According to HISS, an O vacancy near the interface of HfO2/SiO2 on Si(110) (1.5 Å into the amorphous HfO2 from interface 2, the first interface of SiO2 with HfO2, at a site bonded to 3 Hf, Fermi level at the VBM of Si, against O2 molecules) (remark: one site in one model; a lower structure may be missing; not checked against measurements) has a defect formation energy in charge state +2 of 4.99 eV. At the DD-PBE0 level, a-InGaZnO (In:Ga:Zn = 1:3:2) with one O atom replaced by Cl (O site, original bond lengths 1.89 Å (Ga) and 1.99, 1.99, 2.00 Å (Zn), Fermi energy at the CBM, relative to ½Cl2 and ½O2) (remark: a learned potential made the glass; not checked against measurements; one site in one model; the ion has left its site, so it's more like an interstitial near a neutral vacancy; includes a lasting rearrangement of the glass) shows a formation energy in charge state -1 of 3.07 eV. At the RPBE//rev-vdW-DF2 level, Mo(C2H5)F2(ads) on Mo(110) (remark: the same calculation in rev-vdW-DF2 missed its lab check) shows an energy of formation from Mo(s), CH4(g), HF(g) and H2(g) of 0.32 eV. At the HSE06 (relaxed in HSE06) level, Cl on O's site in amorphous InGaZnO4 of low density (5.53 g/cm³) (at an O site originally bonded to Ga at 1.81 Å, Ga at 1.90 Å, In at 2.14 Å, Fermi level at the conduction band minimum, against ½Cl2 and ½O2) (remark: a learned potential made the glass; not checked against measurements; one site in one model; the ion has left its site, so it's more like an interstitial near a neutral vacancy) shows a formation energy in charge state -1 of 2.49 eV. According to rev-vdW-DF2, Al(acac) adsorbed on Al/Ni-terminated NiAl(110) (acac: acetylacetonate) (remark: this method missed its lab check) has an energy of formation from Al(s), CH4(g), H2O(g) and H2(g) of 2.69 eV. At the DD-PBE0 level, a substitutional nitrogen impurity (N_O) in an amorphous oxide of In and Ga in the atomic ratio 1:2 (oxygen position formerly bound to gallium (1.83 Å) and indium (2.06, 2.15 Å), electron chemical potential at the CBM, atomic references ½N2 and ½O2) (remark: a learned potential made the glass; not checked against measurements, and a related check on crystals missed; a single hole may be bound too weakly; one site in one model) shows a formation energy in charge state 0 of 4.49 eV. At the RPBE//rev-vdW-DF2 level, cyclo[CCCH(O)CHCH] adsorbed on Ru(10-11) (remark: the same calculation in rev-vdW-DF2 missed its lab check) shows a reaction energy to form it from the gases H2O, CH4 and H2 of 7.55 eV. According to optB88-vdW//rev-vdW-DF2, the CNH adsorbate on the Al/Rh-terminated RhAl(110) facet (remark: the same calculation in rev-vdW-DF2 missed its lab check) has a reaction energy to form it from the gases CH4, NH3 and H2 of 1.82 eV.